First-principles data

[r2SCAN+rVV10] lanthanum titanium tantalum oxide LaTiTaO6 (Cm): ρ_calc = 6.22 g/cm^3, formation energy with respect to competing phases = 39 meV/atom, E_coh = 7.33 eV atom⁻¹
[r2SCAN] cesium lead selenide Cs2PbSe3 (Cmce): calculated minimum direct band gap = 1.14 eV
[r2SCAN+rVV10] Mg3SbI3 (Pm-3m): electron DOS mass = 0.35 mₑ, electron effective mass in the lightest direction = 0.23 mₑ, electron effective mass in the heaviest direction = 0.23 mₑ, vertical energy gap from the conduction band edge to the next band up = 0.00 eV, hole DOS mass = 1.24 mₑ, smallest principal effective mass of holes = 0.58 mₑ
[HSE06] NeP2 (P6_3/mmc): calculated minimum direct band gap = 2.88 eV